First-principles data

Q: What does B3LYP-D4/C-PCM with no outer waters give for aqueous [MoO2(C3H2O4)(C3H3O4)(OH)]²⁻ (distorted octahedral, singlet, ligand bound by 3 carboxyl O, protonated at carboxyl O; ligand, in any protonation state: malonate)?
A: The shortest Mo–O(carboxyl) bond length is 2.053 Å, the greatest interatomic distance between molybdenum and a carboxyl oxygen bonded to it is 2.316 Å, the r_min(Mo–O_oxo) is 1.708 Å, the r_max(Mo=O) is 1.717 Å and the r(Mo-OH) is 1.899 Å.